Task: estimate the PW91 result for Al on the Hg site (Al_Hg) in ordered Hg0.5Zn0.5Se (R3m, rhombohedral) (-1% (0001) biaxial strain ({111} of the parent cubic lattice), 1 out of 7 replaced) (remark: doubtful).
Answer: substitution energy -1.00 eV

Task: estimate the MACE-MPA-0 (machine-learned potential) result for Ge on the P site (Ge_P) in ordered AlP0.2As0.8 (R3m, rhombohedral) (substitution level 1/4).
Answer: substitution energy 1.67 eV

Task: estimate the PBE result for Ag on the Si site (Ag_Si) in GeO6Si2 (C2, monoclinic) (substitution level 1/8) (remark: doubtful).
Answer: substitution energy 11.62 eV

Task: estimate the MACE-MPA-0 (machine-learned potential) result for Al on the Sn site (Al_Sn) in ordered Sn0.25Si0.25Ge0.5 (R3m, rhombohedral) (+3% (0001) biaxial strain ({111} of the parent cubic lattice), 1 out of 7 replaced).
Answer: substitution energy 0.09 eV

Task: estimate the r2SCAN+D3(BJ)-ATM result for Li on the Zn site (Li_Zn) (site 2 of 2) in ordered ZnIn0.5Al1.5O4 (Cm, monoclinic) (substitution level 1/4) (remark: doubtful: it includes the strain energy of another functional's geometry).
Answer: substitution energy 0.91 eV

Task: estimate the r2SCAN result for Ag on the Ca site (Ag_Ca) in CaF4Mg (P4/mmm, tetragonal) (substitution level 1/4).
Answer: substitution energy 9.37 eV

Q: What does vdW-DF give for Ge on the P site (Ge_P) (4-fold site) in BInP2 (R3m, rhombohedral) (substitution level 1/14) (remark: doubtful: it includes the strain energy of another functional's geometry)?
A: The substitution energy is 1.61 eV.

Task: estimate the PBEsol+D3(BJ) result for P substituting for Se in Sn2S3Se (P3m1) (1 in 4) (remark: doubtful: it includes the strain energy of another functional's geometry).
Answer: substitution energy 1.87 eV

Task: estimate the PBEsol result for Cu on the Cd site (Cu_Cd) (site 4 of 5) in Cd5MgTe6 (P3m1, trigonal) (substitution level 1/15).
Answer: substitution energy 1.25 eV

Q: What does rev-vdW-DF2 give for I on the Te site (I_Te) (next to 3 Sc) in Ge2Sc2Te5 (P-3m1, trigonal) (substitution level 1/20)?
A: The substitution energy is -0.32 eV.

Task: estimate the PBE+D3 result for Cl on the F site (Cl_F) in alpha-calcium difluoride (substitution level 1/32) (remark: doubtful: it includes the strain energy of another functional's geometry).
Answer: substitution energy 3.24 eV

Q: What does PBE give for Pb on the In site (Pb_In) (4-fold site) in GaInS3 (P1, triclinic) (substitution level 1/6)?
A: The substitution energy is 1.48 eV.

Q: What does r2SCAN+rVV10 give for Pb on the Bi site (Pb_Bi) in demicheleite-(I) (bismuth thioiodide) (substitution level 1/8) (remark: doubtful: it includes the strain energy of another functional's geometry)?
A: The substitution energy is 0.71 eV.

Task: estimate the PET-MAD-S 1.6 (machine-learned potential) result for N on the C site (N_C) in carborundum (I4/mmm, tetragonal) (doped at 1 in 16, biaxially strained by +2% in the (001) plane).
Answer: substitution energy -1.46 eV

Q: What does PBE+D3(BJ) give for Cl on the S site (Cl_S) (site 4 of 5) in ordered BaSe0.75S1.25 (P1, triclinic) (substitution level 1/15) (remark: doubtful: it includes the strain energy of another functional's geometry)?
A: The substitution energy is -1.10 eV.

Q: What does rev-vdW-DF2 give for Br on the Te site (Br_Te) (site 1 of 3) in MoSeTe3V (P3m1, trigonal) (substitution level 1/12)?
A: The substitution energy is -0.20 eV.